DFT results

Compound, System, Method, Remark, Result
amorphous indium gallium zinc oxide with an atomic ratio of In:Ga:Zn = 2:1:3, "O atom (neighbours In at 2.07 Å (which has 5 O), In at 2.12 Å (4 O), In at 2.16 Å (5 O); 2.63 Å from the defect) at interstitial H (charge -1; as H on metal; nearest metals Ga at 1.6 Å, In at 2.1 Å, In at 2.9 Å, Zn at 3.4 Å and Ga at 3.7 Å)", DFT (r2SCAN), such values missed their lab check; a learned potential made the glass; usually not the lowest form at this charge; includes a lasting rearrangement of the glass, ¹⁷O quadrupole coupling C_Q (eQV_zz/h) 5.57 MHz; electric field gradient asymmetry parameter 0.61
amorphous In-Ga-Zn oxide (In:Ga:Zn = 1:4:1), "O atom (bonded to 2 Ga and 1 Zn; 3.35 Å from the defect) at an O vacancy (charge 0; the missing O was bonded to 1 In, 2 Ga and 1 Zn; nearest metals Ga at 1.5 Å, Zn at 1.7 Å, Ga at 2.3 Å, In at 2.3 Å and Ga at 3.5 Å)", HSE06 on r²SCAN geometries, such values missed their lab check; a learned potential made the glass, ¹⁷O quadrupole coupling C_Q (eQV_zz/h) 4.50 MHz
amorphous Ga-Zn oxide (Ga:Zn = 1:5), "O atom (bonded to 4 Zn at 1.87 to 2.12 Å), defect-free, quenched sample 6", r²SCAN with semicore states, such values missed their lab check; a learned potential made the glass, ¹⁷O quadrupole coupling C_Q (eQV_zz/h) 2.51 MHz
a-Ga-Zn-O (cation ratio Ga:Zn = 2:1), "O atom (bonded to 3 Ga; 2.44 Å from the defect) at an O vacancy (charge 0; the missing O was bonded to 2 Ga and 1 Zn; nearest metals Ga at 1.4 Å, Zn at 1.7 Å, Ga at 1.8 Å, Zn at 3.3 Å and Ga at 3.5 Å)", DFT (r2SCAN), such values missed their lab check; a learned potential made the glass, ¹⁷O quadrupole coupling C_Q (eQV_zz/h) -5.37 MHz; electric field gradient asymmetry parameter 0.89
amorphous In-Ga-Zn oxide (In:Ga:Zn = 1:3:6), "O atom (bonded to 1 In, 1 Ga and 1 Zn; 3.37 Å from the defect) at an O vacancy (charge 0; the missing O was bonded to 1 Ga and 3 Zn; nearest metals Ga at 1.4 Å, Zn at 1.7 Å, Zn at 1.8 Å, Zn at 2.5 Å and Zn at 3.5 Å)", LAK on r²SCAN geometries, such values missed their lab check; a learned potential made the glass, ¹⁷O quadrupole coupling C_Q (eQV_zz/h) 4.56 MHz
amorphous Ga-Zn oxide (Ga:Zn = 1:1), "O atom (bonded to 4 Zn at 1.92 to 2.03 Å), defect-free, quenched sample 3", LAK on r²SCAN geometries, such values missed their lab check; a learned potential made the glass, ¹⁷O quadrupole coupling C_Q (eQV_zz/h) -2.44 MHz
a-In2O3, "O atom (bonded to 3 In; 2.61 Å from the defect) at interstitial H (charge +1; as a hydroxyl; nearest metals In at 2.6 Å, In at 2.6 Å, In at 2.6 Å, In at 2.7 Å and In at 2.8 Å)", DFT (r2SCAN), such values missed their lab check; a learned potential made the glass, ¹⁷O quadrupole coupling C_Q (eQV_zz/h) 3.82 MHz; electric field gradient asymmetry parameter 0.15
amorphous indium gallium zinc oxide with an atomic ratio of In:Ga:Zn = 1:1:2, "O atom (bonded to 1 In, 1 Ga and 1 Zn; 2.88 Å from the defect) at an O vacancy (charge 0; the missing O was bonded to 1 Ga and 2 Zn; nearest metals Zn at 1.6 Å, Ga at 1.6 Å, Zn at 2.1 Å, Zn at 3.3 Å and Ga at 3.3 Å)", HSE06 on r²SCAN geometries, such values missed their lab check; a learned potential made the glass; includes a lasting rearrangement of the glass, ¹⁷O quadrupole coupling C_Q (eQV_zz/h) 4.31 MHz
amorphous indium gallium zinc oxide with an atomic ratio of In:Ga:Zn = 2:1:1, "O atom (bonded to 2 Ga and 1 Zn; 2.94 Å from the defect) at interstitial H (charge +1; as a hydroxyl; nearest metals Ga at 2.4 Å, Ga at 2.6 Å, Ga at 2.8 Å, In at 3.1 Å and Zn at 3.1 Å)", LAK on r²SCAN geometries, "such values missed their lab check; a learned potential made the glass; the sign means little, as η is near 1", ¹⁷O quadrupole coupling C_Q (eQV_zz/h) 4.20 MHz
a-In-Zn-O (cation ratio In:Zn = 1:2), "O atom (bonded to 2 In and 2 Zn; 3.50 Å from the defect) at interstitial H (charge +1; as a hydroxyl; nearest metals In at 2.5 Å, In at 2.5 Å, In at 2.6 Å, In at 2.7 Å and In at 3.5 Å)", LAK on r²SCAN geometries, such values missed their lab check; a learned potential made the glass; includes a lasting rearrangement of the glass, ¹⁷O quadrupole coupling C_Q (eQV_zz/h) -1.04 MHz
a-In-Zn-O (cation ratio In:Zn = 2:1), "O atom (bonded to 2 In and 2 Zn; 3.57 Å from the defect) at an O vacancy holding one H (charge -1; as H on metal; the missing O was bonded to 3 In; nearest metals In at 1.8 Å, In at 2.1 Å, In at 2.7 Å, In at 3.5 Å and In at 3.6 Å)", HSE06 on r²SCAN geometries, "such values missed their lab check; a learned potential made the glass; it may ionize in a larger cell; metals trap two of the electrons, and in HSE06 such forms are almost never as stable as charge +1; the sign means little, as η is near 1", ¹⁷O quadrupole coupling C_Q (eQV_zz/h) -3.63 MHz
amorphous InGaZnO4 with a low mass density of 5.53 g cm⁻³, "O atom (bonded to 1 In, 2 Ga and 1 Zn; 3.95 Å from the defect) at interstitial H (charge +1; as a hydroxyl; nearest metals Zn at 2.4 Å, Ga at 2.7 Å, Zn at 2.8 Å, Ga at 2.8 Å and Zn at 2.9 Å)", LAK on r²SCAN geometries, "such values missed their lab check; a learned potential made the glass; the sign means little, as η is near 1", ¹⁷O quadrupole coupling C_Q (eQV_zz/h) 1.71 MHz
a-In-Ga-O (cation ratio In:Ga = 1:1), "O atom (bonded to 2 In and 2 Ga; 2.11 Å from the defect) at an O vacancy (charge +2; the missing O was bonded to 3 In and 1 Ga; nearest metals In at 2.0 Å, In at 2.1 Å, Ga at 2.3 Å, In at 2.5 Å and Ga at 3.3 Å)", HSE06 on r²SCAN geometries, such values missed their lab check; a learned potential made the glass, ¹⁷O quadrupole coupling C_Q (eQV_zz/h) -1.91 MHz
amorphous In-Ga-Zn oxide (In:Ga:Zn = 3:2:1), "O atom (bonded to 2 Ga and 1 Zn; 3.41 Å from the defect) at an O vacancy (charge +2; the missing O was bonded to 1 In, 1 Ga and 2 Zn; nearest metals Ga at 2.3 Å, Zn at 2.3 Å, Zn at 2.5 Å, In at 2.6 Å and Zn at 3.1 Å)", DFT (r2SCAN), such values missed their lab check; a learned potential made the glass, ¹⁷O quadrupole coupling C_Q (eQV_zz/h) 5.40 MHz; electric field gradient asymmetry parameter 0.41
amorphous indium gallium zinc oxide with an atomic ratio of In:Ga:Zn = 2:3:1, "O atom (neighbours Zn at 1.96 Å (which has 4 O), In at 2.06 Å (5 O), In at 2.10 Å (5 O); 2.63 Å from the defect) at an O vacancy (charge 0; the missing O was bonded to 2 Ga and 1 Zn; nearest metals Ga at 1.5 Å, Zn at 1.8 Å, In at 2.5 Å, Ga at 3.0 Å and Zn at 3.2 Å)", LAK on r²SCAN geometries, such values missed their lab check; a learned potential made the glass, ¹⁷O quadrupole coupling C_Q (eQV_zz/h) 4.20 MHz; electric field gradient asymmetry parameter 0.74
a-Ga2O3, "O atom (bonded to 3 Ga; 3.58 Å from the defect) at an O vacancy (charge +2; the missing O was bonded to 3 Ga; nearest metals Ga at 2.2 Å, Ga at 2.5 Å, Ga at 2.5 Å, Ga at 3.0 Å and Ga at 3.6 Å)", DFT (r2SCAN), such values missed their lab check; a learned potential made the glass, ¹⁷O quadrupole coupling C_Q (eQV_zz/h) 4.46 MHz; electric field gradient asymmetry parameter 0.68